DFT results

1. zinc-blende SiGe, Si vacancy, ordered phase of the alloy, minimum-energy defect configuration at each q: HSE06 (remark: it may have changed its form; a charge isn't stable at this strain; not checked against measurements) change in defect formation energy at -2% biaxial strain in the (001) plane, most favorable orientation, charge state +1, Fermi level at the VBM -294 meV
2. fluorite-type CoSi2 (Fm-3m), Cr on Co's site: PBEsol (remark: it may have changed its form; not checked against measurements) ΔE_f at -2% biaxial strain in the (001) plane, lowest-energy defect orientation -230 meV, formation enthalpy change with uniaxial loading along [100] to +1% strain, for the preferred defect orientation -90 meV
3. diamond cubic silicon, Cd at a substitutional site, minimum-energy configuration at every charge state: HSE06 (remark: the spin is unsure; a charge isn't stable at this strain) change in defect formation energy at -2% biaxial strain in the (001) plane, most favorable orientation, charge state +1, Fermi level at the VBM 240 meV, change in defect formation energy at +2% biaxial strain in the (001) plane, most favorable orientation, charge state +1, Fermi level at the VBM -41 meV
4. C (Fd-3m), As on C's site next to O on C's site, in its lowest form at each charge: HSE06 (remark: the pair may not be bound; a charge isn't stable at this strain) change in defect formation energy at -2% biaxial strain in the (001) plane, most favorable orientation, charge state +2, Fermi level at the VBM 1405 meV, change in defect formation energy at +2% biaxial strain in the (001) plane, most favorable orientation, charge state +2, Fermi level at the VBM -947 meV